crystal; symmetry; case; functional; remark; result
(1 1 0) PbGe surface; F-43m, cubic; thickness t = 13.7 Å; r2SCAN meta-GGA; doubtful; DOS near EF (about ±0.2 eV) 0.149 states/eV per atom
CdSiSeTe2; R3m, rhombohedral; -; optB88-vdW; -; DOS near EF (about ±0.2 eV) 0.446 states/eV per atom
(1 1 0) IrPtCoAl3 surface; P4mm, tetragonal; thickness t = 8.1 Å; DFT (PBEsol); -; DOS near EF (about ±0.2 eV) 0.619 states/eV per atom
(1 1 0) Co2PtPd surface; Pmmm, orthorhombic; thickness t = 8.7 Å; DFT (PBE); -; "DOS near EF (about ±0.2 eV) 1.258 states/eV per atom; spin polarization near the Fermi level -73.24 %; maximum site-projected spin moment 1.975 μ_B"
(0 0 1) rocksalt HfN surface; Fm-3m, cubic; thickness t = 9.1 Å; PBE+rVV10L; -; DOS near EF (about ±0.2 eV) 0.455 states/eV per atom
ScNbSi4; F222, orthorhombic; -; DFT (PBE); -; DOS near EF (about ±0.2 eV) 0.349 states/eV per atom
delta-AuSn; P6_3/mmc, hexagonal; -; DFT (PBEsol); -; "DOS near EF (about ±0.2 eV) 0.334 states/eV per atom; avg. Fermi velocity vF 11.32 10⁵ m/s"
(1 1 0) L10 FePd surface; P4/mmm, tetragonal; thickness t = 3.8 Å; DFT (PBEsol); -; "DOS near EF (about ±0.2 eV) 1.004 states/eV per atom; spin polarization near the Fermi level -66.39 %; maximum site-projected spin moment 3.034 μ_B"
(0001) MoAlSi surface; P3_212, trigonal; thickness t = 4.4 Å; DFT (PBEsol); doubtful; DOS near EF (about ±0.2 eV) 0.307 states/eV per atom
CdGePAs; R3m; -; DFT (PBEsol); -; DOS near EF (about ±0.2 eV) 0.355 states/eV per atom
InSbTe3; R3m, rhombohedral; atomically thin sheet, 2-layer-thick film; DFT-LDA; doubtful; DOS near EF (about ±0.2 eV) 0.130 states/eV per atom
Al; -; (11-20) slab, film thickness ~10 Å; DFT (PBE); -; DOS near EF (about ±0.2 eV) 0.505 states/eV per atom